Computed values

Co1 Pd2 in I4/mmm, No. 139 / DFT (r2SCAN) / bulk modulus: 177 GPa
Er1 Mn2 in P6_3/mmc, No. 194 / DFT (r2SCAN) / net moment without 4f moments: 0.00 μB per formula unit
Fr1 H3 Zn1 in P2_1/c, No. 14 / DFT (r2SCAN) / hole mass (along c): 0.82 m_e / hole mass (along b): 1.5 m_e / hole mass (normal to the bc plane): 32 m_e
Mg5Rh2ZnIn2 in P4/mbm / DFT (r2SCAN) / volume: 18.9 Å³/atom
Eu2 Pd1 Si3 in P6/mmm, No. 191 / DFT (r2SCAN) / states at the Fermi level per eV per atom of its element (Eu 5d): 0.30 / states at the Fermi level per eV per atom of its element (Eu 4f): 1.46 / states at the Fermi level per eV per atom of its element (Pd 4d): 0.15 / states at the Fermi level per eV per atom of its element (Si 3p): 0.23
VPO4·2H2O in P2_1/c, No. 14 / r2SCAN+U / site moments (V): 1.55 μB
O16 P4 Sb3 V1 in Pm, No. 6 / r2SCAN+U / magnetisation: 0.072 T
wulfenite (PbMoO4) in I41/a / DFT (r2SCAN) / electron effective mass: 1.20 m_e
B2 Gd1 Os2 in Fddd, No. 70 / DFT (r2SCAN) (remark: metallic, and in good metals electrons carry most of the heat) / electronic thermal conductivity by Wiedemann Franz at 300 K (PBEsol): 12 W/(m K) / bulk over shear modulus: 3.29 / longitudinal sound speed: 4.82 km/s / transverse sound speed: 2.24 km/s / mean sound speed: 2.53 km/s / Debye temperature: 307 K / minimum lattice thermal conductivity: 0.86 W/(m K)
Ge1 Lu2 O5 in P2_1/c, No. 14 / DFT (r2SCAN) / distance to the next valence band: 0.00 eV
Li1 O8 in R-3m, No. 166 / DFT (r2SCAN) / bulk modulus: 20 GPa
Li2 N1 Nb1 O2 in C2/c, No. 15 / DFT (r2SCAN) / energy above hull: 18 meV/atom / cohesive energy: 5.46 eV/atom / density: 4.39 g/cm³